Computed values

| Crystal | Symmetry | System | Functional | Result |
|---|---|---|---|---|
| Ti4Ta2Sn3C4 | P-6m2 | (0001) surface | LDA | γ_surf 0.78 J/m² |
| AlNiGd3O7 | P6_3, no. 173 | - | r2SCAN | volumetric mass density 7.46 g/cm³; signed distance to the hull of all other phases (positive above) 46 meV per atom; cohesive energy 6.54 eV/atom |
| Na4LiF5 | I4/m | - | r2SCAN+rVV10 | magnetization M 0.00 μ_B/atom |
| Zn2GeSiP4 | I-4, no. 82 | - | HSE06 | computed band gap 1.88 eV |